{"formula": "the reaction RhCp(CO)2* → Rh(CO)2* + (Cp)* on Rh(111) precovered with 10.2 O per nm²", "case": "1.57 nm² cell", "xc": "optB88-vdW//rev-vdW-DF2", "remark": "the same calculation in rev-vdW-DF2 missed its lab check on clean surfaces' barriers; the barrier may be far too high, as the path may not begin at the reactant's lowest pose; DFT didn't follow the whole path", "energy barrier for the surface reaction from the adsorbed initial state [eV]": 2.72, "Ea,app (from the gas-phase reactant) [eV]": 0.40}
{"formula": "the gas-phase reaction ZrCl(OH)3 → Zr(OH)3 + Cl", "xc": "CCSD(T)//PBE0-D3(BJ)", "remark": "not checked against measurements", "DH_298 (bond dissociation enthalpy) [kJ/mol]": 489.9}
{"formula": "amorphous SiO2 with a surface Si-CH3 density of 4.1 nm⁻²", "case": "intact adsorbed Zr(NMe2)4, coverage = 0.69/nm2", "xc": "r2SCAN on r2SCAN+rVV10 geometries", "remark": "one small patch, and a learned potential made the glass", "change in vacuum level on adsorption (after minus before) [eV]": 0.13}
{"formula": "gaseous PH(OH)", "case": "name: hydrido(hydroxo)phosphorus", "xc": "ωB97M-V//ωB97X-D3(BJ)", "remark": "not checked against measurements", "vertical ionization energy [eV]": 8.36, "adiabatic ionization energy (AIE) [eV]": 8.20, "E(neutral) − E(anion) with both at the neutral equilibrium geometry [eV]": 0.39, "adiabatic EA [eV]": 0.73, "negative-ion vertical detachment energy [eV]": 1.03}
{"formula": "a-GaZnO (Ga:Zn = 2:1)", "case": "O vacancy holding one H (charge 0; as H on metal; the missing O was bonded to 2 Ga and 2 Zn; nearest metals Ga at 1.9 Å, Zn at 2.1 Å, Ga at 2.1 Å, Zn at 3.2 Å and Ga at 3.2 Å)", "xc": "LAK on r2SCAN geometries", "remark": "not checked against measurements; a learned potential made the glass; this form is never the stable one in HSE06", "In, Ga and H hyperfine-induced ESR width (SD of the full spectrum about its centre) [mT]": 95.6, "overall ESR hyperfine broadening from In, Ga and H nuclei (standard deviation σ, single dominant nucleus excluded) [mT]": 3.1, "spin PR (fraction of the ~170-atom supercell)": 0.035}
{"formula": "CuCl2(001) facet", "case": "reaction Cu(dmae)2* → Cu vacancy + Cu(dmae)2(g) (dmae = 2-dimethylaminoethoxide) at a top Cu atom (originally bonded to 4 Cl), surface unit cell of 1.67 nm²", "xc": "rev-vdW-DF2//r2SCAN+rVV10", "remark": "not checked against measurements; a ligand is more a radical than an anion; a lower magnetic state may exist; a state may be metastable; its electronic state is in doubt", "etch product desorption energy [eV]": 2.32}
{"formula": "hafnium oxide (HfO2)", "sg": "P4_2/nmc, #137", "case": "point defect C_Hf", "xc": "DFT-HSE06", "remark": "this charge state isn't settled", "nearest-neighbour distance dNN of C (neighbour: O), charge +4 [Å]": 1.26, "displacement of C from the lattice site in charge state +4 [Å]": 1.32, "nearest-neighbour distance dNN of C (neighbour: O), charge +3 [Å]": 1.26, "displacement of C from the lattice site in charge state +3 [Å]": 1.32, "nearest-neighbour distance dNN of C (neighbour: O), charge 0 [Å]": 1.26, "displacement of C from the lattice site in charge state 0 [Å]": 1.34}
{"formula": "gaseous NCl2⁻", "case": "triplet, in loosely held pieces, anion of: nitrogen dichloride", "xc": "B2GP-PLYP-D3(BJ)//ωB97X-D3(BJ)", "singlet–triplet electronic energy gap (ES − ET) [eV]": 0.31}